Calculated properties

| Crystal | System | Method | Remark | Result |
|---|---|---|---|---|
| F(ads) on HfN(100), Hf/N-terminated | - | rev-vdW-DF2 | - | shortest F-Hf distance (adsorbate F, surface Hf) 1.96 Å |
| gas-phase formation of SiClI$_{2}$CH$_{3}$ and CH$_{4}$ from SiClI(CH$_{3}$)$_{2}$ and HI by protonolysis | - | ωB97X-D3(BJ) | - | entropy of reaction at 298 K and 1 bar -8.0 J/(mol K); vibrational zero-point term in Δ$_{r}$H 8.7 kJ/mol |
| the fourth intermediate in the aqueous cleavage of the Si-N bond of Si(NH2)F2-N(SiH3)2 (a cluster model of silicon nitride) by H2PO4⁻ | 3 further explicit waters, etchant at 1 mol/L, associative path; at this point: adduct | B3LYP-D4/C-PCM | - | length of the Si–N bond to the leaving group 1.825 Å |
| (10-10) face of AlN with no preadsorbed species | etch step CF3I(g) → CF2 (on 1 Al) + F (on 1 Al) + I (on 1 Al), where the CF2 is held only through its F, with no bond from its C to the surface (CF3I breaking its C-I bond), simulation cell of 0.93 nm² | r2SCAN+rVV10 | a far lower form of the product probably exists | zero-point energy difference, product minus isolated reactants -0.11 eV |